At the r²SCAN level, Mg3AlHf12C4N12 in Im-3m shows a formation energy per atom of -1.61 eV/atom.
At the r²SCAN level, the mercury telluride HgTe6 in C2 (temperature: 300, carriers: electrons, doping: 19) shows a second-best-axis μn at room temperature computed with AMSET of 85 cm² V⁻¹ s⁻¹, a relative contribution of polar optical phonons to electron scattering in the pure crystal at room temperature of 82 %, a polar optical phonon scattering rate of electrons in the pure crystal at room temperature of 34.9 per ps, an electron mobility at n = 10¹⁹ cm⁻³ and 300 K (AMSET) of 74 cm² V⁻¹ s⁻¹, an n-type electrical conductivity from AMSET at a carrier density of 10¹⁹ cm⁻³ and T = 300 K of 118 S/cm and a maximum n-type power factor along the best axis at room temperature (AMSET) of 54.6 μW/(cm K²).
At the r²SCAN level, a (0001)-oriented surface of cadmium platinum oxide CdPt3O7 in R-3 shows a surface formation energy of 0.26 J/m².
At the LDA level, the molybdenum carbide Mo3C2 in C2/m shows a formation energy per atom of -0.12 eV/atom. Experimentally, Mo3C2 (phase not stated) has a formation enthalpy of -64 kJ/mol.
At the r²SCAN level, Ca2Y2TeSe3 in I4/mmm shows a width of the transparency window above the lowest plasmon of 0.00 eV, an energy width of the hyperbolic regime of 0.00 eV, a chroma in the L*a*b* color space of 32, a L* value of 31, a CIELAB red–green component of 28 and a CIE b* of -14.
At the r²SCAN with independent particles and G0W0's gap, at long wavelengths level, DyTaN2Se in P3m1 shows an independent-particle birefringence Δn in the long-wavelength limit of 0.129 and a zero-frequency IPA refractive index n(0) of 2.96.
According to r²SCAN+rVV10, AgHgInSe3 in C2221 has a modulus of rigidity (G) of 12 GPa and an elastic modulus (E) of 33 GPa.
According to r²SCAN, a (001)-oriented surface of aluminum tin fluoride AlSnF5 in C2/m has a VBM depth below vacuum of 6.99 eV.